DFT results

- monoclinic HfO2, C–Mg defect pair (C_O–Mg_Hf), charge +1, spin 1/2, on the O site with 3 Hf at a mean 2.08 Å, about C1 symmetry, nucleus: Hf with 6 O at 2.03 to 2.23 Å and 1 C at 2.40 Å, 2.4 Å from the atom with the most spin: DD-PBE0 on HSE06 geometries (remark: the isotropic part lacks core polarization) ¹⁷⁷Hf isotropic hyperfine parameter a_iso 70.2 MHz, ¹⁷⁷Hf dipolar HFC A_dip (A∥ = A_iso + 2A_dip) 6.01 MHz